DFT results

Be<sub>6</sub>NiZn [R-3m, #166] was studied in GGA-PBEsol, where its ΔH<sub>f</sub> equals -0.09 eV per atom.
TaAu<sub>5</sub> [P4/mmm, #123] was studied in r2SCAN+SOC (remark: doubtful: it includes the strain energy of another functional's geometry), where its ΔH<sub>f</sub> equals -0.06 eV per atom.
SrAu<sub>2</sub>In [P6<sub>3</sub>/mmc, #194] was studied in MACE-MPA-0 (machine-learned potential), where its ΔH<sub>f</sub> equals -0.59 eV per atom.
Within GGA-PBEsol, TaTe<sub>2</sub>Br<sub>2</sub> [C2/m, #12] is found to have a ΔH<sub>f</sub> of -0.60 eV per atom.